Compound	Space group	System	Functional	Remark	Result
Pd4AuIn	C2/m	under an applied pressure of 6 GPa	r²SCAN+SOC	-	density of states within about 0.2 eV of the Fermi energy 0.405 states/eV per atom
LiHSe	Cc	uniaxially strained by +0.8% along [001]	HSE	-	calculated band-gap energy 3.86 eV
KCP	Cc	-	r²SCAN	-	static ε_r 5.8
Zn2SiSeS3	P1	-	GGA-PBEsol	-	volume per atom 20.2 A^3/atom
PbB2ZrS3O3	P1	-	GGA-PBEsol	-	volume per atom 16.8 A^3/atom
Mg2CdZnS4	R3m	-	TASK	-	average electron effective mass 0.33 m_0
CuAgGa2Br8	C2	under an applied pressure of 6 GPa	r²SCAN	doubtful: two programs disagree under PBEsol	avg. NN distance r_NN 2.346 Å
Cd5Se4Te	R3m	-	DFT-LDA	-	volume per atom 28.7 A^3/atom